DFT results

| compound | space group | system | functional | remark | result |
|---|---|---|---|---|---|
| scandium iodide (ScI3) | R-3 | (0001) biaxial strain, ε = -1.5% | rVV10 | - | strain energy per atom 2.447 meV atom⁻¹; mean biaxial stress (tension positive) -0.717 GPa |
| BeZn3Te4 | I-42m | (001) biaxial strain, ε = -2% | WC | - | strain energy per atom 5.616 meV atom⁻¹; mean biaxial stress (tension positive) -1.630 GPa |
| tin monoxide (SnO) | Pmn21 | under +2.4% shear between [100] and [001] | rev-vdW-DF2 | doubtful: it relaxed to a cell whose proportions differ from the given one's by over 8% | strain energy per atom 0.666 meV atom⁻¹; shear stress 0.459 GPa |
| InAl2P2Sb | Cm | -1.2% axial strain in the [100] direction | PET-OMat-S (machine-learned potential) | - | strain energy per atom 1.262 meV atom⁻¹; uniaxial tensile stress (negative in compression) -1.302 GPa |
| BeCd2Te3 | P3m1 | (0001) biaxial strain, ε = +1.2% | mBEEF | - | strain energy per atom 1.719 meV atom⁻¹; mean biaxial stress (tension positive) 0.899 GPa |
| GaAl2BN4 | I-4 | -2% biaxial strain in the (001) plane | PBEsol | - | strain energy per atom 8.673 meV atom⁻¹; mean biaxial stress (tension positive) -7.358 GPa |
| post-perovskite calcium stannate | - | -1% axial strain in the [100] direction | PET-OMat-S+D3(BJ) (machine-learned potential) | - | strain energy per atom 1.226 meV atom⁻¹; uniaxial tensile stress (negative in compression) -3.215 GPa |
| CsYSnCl6 | P312 | (0001) biaxial strain, ε = -1.5% | PET-OMAD-S (machine-learned potential) | - | strain energy per atom 1.296 meV atom⁻¹; mean biaxial stress (tension positive) -0.368 GPa |
| 10H-silicon carbide | P3m1 | uniaxial strain ∥ [0001]: +1%, transverse dimensions constant | SevenNet-l3i5 (machine-learned potential) | - | strain energy per atom 1.458 meV atom⁻¹; uniaxial tensile stress (negative in compression) 4.413 GPa |
| epsilon-Au3In | - | -1% axial strain in the [001] direction | r²SCAN | doubtful: the k-mesh, or the interpolation on it, may be too coarse | strain energy per atom 0.601 meV atom⁻¹; uniaxial tensile stress (negative in compression) -0.764 GPa |
| V8Au | I4/mmm | (001) biaxial strain, ε = +1% | PET-OMat-S (machine-learned potential) | - | strain energy per atom 1.949 meV atom⁻¹; mean biaxial stress (tension positive) 2.218 GPa |
| cubic Hf3N4 | I-43d | -1.5% uniaxial strain along [110] | r²SCAN | - | strain energy per atom 2.444 meV atom⁻¹; uniaxial tensile stress (negative in compression) -5.050 GPa |